Q: What does r²SCAN molecular dynamics give for one impact of a neutral 50 eV Ar atom on clean TiN(100) surface (incidence angle 0° from the normal, aimed 0.1 Å from the highest Ti, line passing an Ti (depth 0.2 Å) at 0.10 Å and an N (depth 2.2 Å) at 0.10 Å, 0 K, depths below the host's topmost atom, negative if above) (remark: one trajectory, not a mean)?
A: The kinetic energy of the slab (at 147 fs) is 10.12 eV and the kinetic energy of the slab (at 353 fs) is 8.74 eV.

Q: What does optB88-vdW//rev-vdW-DF2 give for the decomposition of surface-bound Al(CH2CHCH2)(C2H5)2 to surface-bound Al(C2H5)2 and CH2CHCH2 on aluminum-terminated Ni2Al3(10-11) (remark: the same calculation in rev-vdW-DF2 missed its lab check)?
A: The activation barrier from the adsorbed reactant is 0.03 eV and the energy of the transition state relative to the gas-phase reactant is -2.37 eV.

Q: What does HSE give for barium incorporated on the zirconium sublattice in baddeleyite (zirconium oxide) (net magnetization 1 μB (q = +1), 0 μB (q = 0)) (remark: the same atoms are lower as another defect; such energies were too low in their lab check)?
A: The vertical emission energy if radiative (electron capture at charge +1) is 3.10 eV.

Task: estimate the HSE result for Al on Hf's site next to a vacancy of O in HfO2 in Pca21 (charge 0, spin 1/2, on the O site with 4 Hf at a mean 2.18 Å, about C1 symmetry) (remark: the electron may be partly the host's own).
Answer: net spin on all the Al atoms 0.00 electrons, net spin on all the Hf atoms 0.67 electrons and net spin on all the O atoms 0.33 electrons

Task: estimate the ωB97M-V//ωB97X-D3(BJ) result for the gas-phase dissociation GaH2(SMe)⁺ → GaH2 + SMe⁺ (rearranged) (remark: not checked against measurements).
Answer: dissociation energy at 0 K 2.53 eV

Task: estimate the harmonic transition-state theory on optB88-vdW//rev-vdW-DF2 result for the reaction N2H4* → NH2NH* + H* on Ru(10-15) precovered with 1.8 (Cp) per nm² (1.69 nm² cell) (remark: the same calculation in rev-vdW-DF2 missed its lab check on clean surfaces' barriers).
Answer: log10 of the forward rate constant in s⁻¹ (200 °C) 8.6, log10 of the forward rate constant in s⁻¹ (300 °C) 9.4, log10 of the forward rate constant in s⁻¹ (400 °C) 10.0 and log10 of the backward rate constant in s⁻¹ (300 °C, per site at unit coverages) 3.8

Task: estimate the RPBE//rev-vdW-DF2 result for Ir(CH2CHCH2)3* dissociation into Ir(CH2CHCH2)2* and CH2CHCH2* on Ir(211) with 7.7 preadsorbed CO per nm² (periodic surface cell of 1.82 square nanometres) (remark: any barrier to entering the layer is left out).
Answer: energy of the transition state relative to the gas-phase reactant 2.20 eV

Task: estimate the r²SCAN+rVV10 result for Mn_4 on bare Si(100)-p(2×2) with tilted (buckled) dimers (lowest-energy structure found, unreacted with the surface) (remark: this method missed its lab check; the intact adatom is only metastable; its magnetic state differs between methods; the flat form isn't level).
Answer: binding energy per atom against isolated adatoms (positive if bound) 0.16 eV

Q: What does GGA-PBEsol give for Ba,W-codoped polar orthorhombic HfO2 (Pca2₁) with 6.25% Ba and 6.25% W on the cation sites (stress-free, one Hf28Ba2W2O64 SQS, monodomain, 1 = long axis, 3 = polarization direction with fluorite as the nonpolar reference) (remark: not checked against measurements)?
A: The piezoelectric constant e33 is -1.72 C/m², the piezoelectric constant e31 is -2.50 C/m², the piezoelectric constant e32 is -1.49 C/m², the piezoelectric constant e15 is -0.28 C/m² and the piezoelectric constant e24 is 0.65 C/m².

Q: What does rev-vdW-DF2 give for the reaction CO* → C* + O* on Al-terminated γ-TiAl(110) precovered with 17.5 Al per nm² (periodic surface cell of 1.37 square nanometres) (remark: this method missed its lab check on clean surfaces' barriers)?
A: The activation barrier from the adsorbed reactant is 0.10 eV, the reverse activation barrier from the separately adsorbed products is 1.83 eV, the energy of the transition state relative to the gas-phase reactant is -0.63 eV and the energy of the transition state less that on the clean surface, both relative to the gas is 0.62 eV.

Q: What does r²SCAN give for vanadium incorporated on the aluminum sublattice in rhombohedral lanthanum aluminum oxide (net magnetization 2 μB (q = 0), 3 μB (q = -1)) (remark: the carrier changes its orbital on the way; from an extrapolated curve; such barriers missed their lab check, and real ones can be far lower)?
A: The classical capture barrier from the configuration-coordinate curves (electron capture at charge 0) is 0.00 eV and the classical capture barrier from the configuration-coordinate curves (hole capture at charge -1) is 1.98 eV.

Q: What does HSE06 on r²SCAN+rVV10 geometries give for Pca2₁ Hf0.5Zr0.5O2 with 6.25% Sr on cation sites, compensated by vacancies on 3.12% of O sites (on a (111) polar-phase template at -2% epitaxial strain, in its own energetically favored orientation, one Hf15Zr15Sr2O62 quasirandom configuration) (remark: not checked against measurements)?
A: The highest filled level relative to the polar Pca21 film's (aligned at the anions) is 0.00 eV and the lowest empty level relative to the polar Pca21 film's (aligned at the anions) is 0.00 eV.

Q: What does binary-encounter-Bethe (BEB) theory on G0W0 levels//ωB97X-D3(BJ) give for gaseous Al(SH) (name: (sulfanyl)aluminium) (remark: not checked against measurements)?
A: The total electron-impact ionization cross section at 70 eV is 8.17 Å², the total electron-impact ionization cross section at 100 eV is 7.36 Å², the total electron-impact ionization cross section at 200 eV is 5.24 Å², the total electron-impact ionization cross section at 500 eV is 2.83 Å² and the total electron-impact ionization cross section at 1000 eV is 1.66 Å².

Task: estimate the r²SCAN result for a missing gallium atom next to zirconium incorporated on the gallium sublattice in β-gallia (Ga sites with 4 O ligands, mean bond length 1.84 Å, and 4 O ligands, mean bond length 1.84 Å, net spin moment 2 μB when the charge is 0 and 1 μB when it is -1) (remark: it has rearranged away from the named sites; one charge is never the lowest (negative U); from an extrapolated curve; such barriers missed their lab check, and real ones can be far lower).
Answer: Marcus capture barrier (electron capture at charge 0) 0.33 eV

Task: estimate the r²SCAN result for an O atom (bonded to 2 In and 1 Ga; 2.94 Å from the defect) at an O vacancy (charge 0; the missing O was bonded to 1 In and 2 Ga; nearest metals In at 1.6 Å, Ga at 1.7 Å, Ga at 2.4 Å, Ga at 3.2 Å and Ga at 3.7 Å) in amorphous oxide of In and Ga in the atomic ratio 1:2 (remark: such values missed their lab check; a learned potential made the glass).
Answer: quadrupole coupling C_Q of ¹⁷O 5.69 MHz and field-gradient asymmetry η 0.19

Task: estimate the RPBE//rev-vdW-DF2 result for an adlayer of AlCl on Al/Ru-terminated RuAl(110) (1.01 nm² cell) (remark: not checked against measurements; at best metastable in rev-vdW-DF2; a forced packing, past saturation).
Answer: mean adsorption energy per adsorbate (negative if bound) (12.8 per nm²) -1.53 eV

Q: What does r²SCAN+rVV10 give for P42/nmc Hf0.5Zr0.5O2 with Se replacing 1.56% of the anions (σ = 0, single SQS configuration, Hf16Zr16O63Se) (remark: not checked against measurements; the tetragonal cell is distorted, and is tetragonal only on average)?
A: The Hill bulk modulus is 170 GPa and the Hill shear modulus is 43 GPa.

Task: estimate the r²SCAN result for substitutional Sb on the Zr site in amorphous Cu50Zr50 (mean value over the sites sampled) (remark: not checked against measurements; a learned potential made the glass; only 1 site gave a value).
Answer: substitution energy (against bulk Sb and bulk Zr) -0.48 eV

Q: What does B3LYP-D4/C-PCM with no outer waters give for [Co(SO4)2(H2O)4]- in aqueous media (octahedral, singlet, ligand bound by 2 sulfuryl O; ligand, in any protonation state: sulfate)?
A: The bond length from Co to the ligand's sulfuryl O is 1.914 Å, the shortest bond length from Co to water is 1.924 Å and the longest bond length from Co to water is 1.929 Å.

Task: estimate the r²SCAN+rVV10 result for the band of the rock of CH3 bonded to Si (mixed with the antisymmetric Si-C stretch of CH3 bonded to Si; the 2nd highest in wavenumber of 3 such; 2 modes per cell) at the reacting site after the step SiMe3(NMe2) → SiMe3* + NMe2* on clean Ge(100)-p(2×2) with buckled dimers (slab model with a cell area of 1.3 nm²) (remark: not checked against measurements; the product may have lower forms).
Answer: infrared intensity (per cell, field normal to the surface) 1.2 km/mol

Task: estimate the PBEsol on r²SCAN geometries result for cadmium incorporated on the boron sublattice in TiB2 (titanium diboride) in P6/mmm, #191 (remark: not checked against measurements; may not be converged with the cell's size).
Answer: solution energy (against bulk Cd and bulk B) 8.18 eV

Q: What does GGA-PBEsol give for randomly placed Br atoms on Mo sites in Mo (molybdenum) in Im-3m, #229 (6.0 for every 100 atomic sites of the perfect crystal)?
A: The density is 10.3 g/cm³ and the volume change from the perfect crystal with as many sites (uncertain by 0.5 points or more) is 0.6 %.

Q: What does ωB97M-V//ωB97X-D3(BJ) give for the gas-phase oxygen transfer Rh(hfac)(CO) + N2O → RhO(hfac)(CO) + N2 (hfac: hexafluoroacetylacetonate) (remark: this method missed its lab check on activation energies; a far lower saddle may exist)?
A: The activation enthalpy at 298 K (from separated reactants, triplet path) is 104.4 kJ/mol.

Task: estimate the rev-vdW-DF2 on r²SCAN+rVV10 geometries result for one N2 molecule in vitreous GeS2 (lowest-energy site in one cell, centered 3.3 Å from the nearest atom of the pristine glass, shortest contact N–Ge 2.98 Å) (remark: not checked against measurements; a learned potential made the glass).
Answer: solution energy (from the free gas, negative if bound) -0.16 eV

Task: estimate the ωB97X-D3(BJ) result for the ligand-exchange pathway from TaH3I2 + AlH3 to TaH4I + AlH2I in the gas phase.
Answer: reaction entropy at 298 K and 1 bar 12.3 J/(mol K) and zero-point contribution to the reaction enthalpy -0.4 kJ/mol

Task: estimate the ωB97M-V//r²SCAN+rVV10 result for the reaction Ga(HCOO)3* → Ga vacancy + Ga(HCOO)3(g) at a top Ga atom (originally bonded to 6 F) on GaF3(01-12) at its sixfold site (2.01 nm² cell) (remark: not checked against measurements; a state may be metastable).
Answer: desorption energy of the etch product 5.35 eV

Q: What does LAK on r²SCAN geometries give for a Zn atom (bonded to 4 O; 3.52 Å from the defect) at an O vacancy (charge 0; the missing O was bonded to 1 In and 2 Ga; nearest metals In at 1.6 Å, Ga at 1.7 Å, Ga at 2.2 Å, Zn at 3.4 Å and Zn at 3.5 Å) in amorphous indium gallium zinc oxide with an atomic ratio of In:Ga:Zn = 2:1:1 (remark: such values missed their lab check; a learned potential made the glass)?
A: The quadrupole coupling C_Q of ⁶⁷Zn is 24.9 MHz.

Task: estimate the PBEsol on r²SCAN geometries result for Cr migration by the vacancy mechanism in Hf in P63/mmc (on Hf's site, paired with a vacancy of Hf) (remark: not checked against measurements).
Answer: migration barrier (within the (001) plane) 0.82 eV, upper bound on the migration barrier (in all three dimensions) 0.86 eV, top of the highest hop in which the guest moves (above the lowest guest-vacancy pair) 0.82 eV and solute-vacancy binding energy (positive if they attract) -0.01 eV

Q: What does HSE06-D3(BJ)//r²SCAN+rVV10 give for the etch step (*Si)3CH + F2(g) → (*Si)2CHF + *SiF (F2 breaking the C-Si back bond) on 4H-SiC(000-1), with one H on each top C atom (0.98 nm² cell) (remark: not checked against measurements; on the hexagonally stacked one of this polytype's two terraces)?
A: The reaction energy (from the separated reactants to the product) is -1.98 eV.

Task: estimate the RPBE-D3//r²SCAN+rVV10 result for atomic N adsorbed on zinc-blende ZnS(110), with one H2S for each top Zn, a third of them split into SH and H (surface coverage 0.82 /nm²) (remark: not checked against measurements; the surface is metastable, as it has a lower form; at best metastable, as a reacted form is lower in r2SCAN+rVV10).
Answer: adsorption energy (negative if bound) -2.29 eV and adsorption energy (against half a free N2 molecule) 2.76 eV

Q: What does r²SCAN+rVV10 give for initially bare NbN(100), after adsorbing 10.3 H per nm² (0.78 nm² cell) (remark: a rebuilt layer, which a real surface needn't reach; from a provisional projection)?
A: The mean ICOHP of the intact back bonds to Nb before the modification (lifted surface N bonded to 3 H of the added atoms) is -3.48 eV and the mean ICOHP of the intact back bonds to Nb after the modification (lifted surface N bonded to 3 H of the added atoms) is -3.15 eV.

Q: What does LAK on r²SCAN geometries give for an O atom (bonded to 2 In and 2 Ga; 3.71 Å from the defect) at interstitial H (charge -1; as a hydroxyl; nearest metals Ga at 2.5 Å, Ga at 2.6 Å, In at 2.8 Å, Ga at 2.8 Å and Ga at 3.6 Å) in amorphous indium gallium zinc oxide with an atomic ratio of In:Ga:Zn = 1:4:1 (remark: such values missed their lab check; a learned potential made the glass; metals trap two of the electrons, and in HSE06 such forms are almost never as stable as charge +1)?
A: The quadrupole coupling C_Q of ¹⁷O is 3.80 MHz.